Calculated properties

Task: estimate the a mean-field microkinetic model on RPBE//rev-vdW-DF2 (worse than guessing on published processes) result for thermal Ru ALD (precursor: Ru(DMPD)2, reactant gas: O2, substrate: Ru(0001)) (doses: 10 Pa for 2 s then 100 Pa for 10 s, with 5 s purges, dmpd: 2,4-dimethylpentadienyl) (remark: this model missed its lab check; the model has no sink for the precursor's carbon, so any that stays limits growth; etching; that may be false, as this functional puts deposition too far uphill; etching may be this functional's error).
Answer: net Ru growth per cycle (400 °C) -1.2 atoms/nm²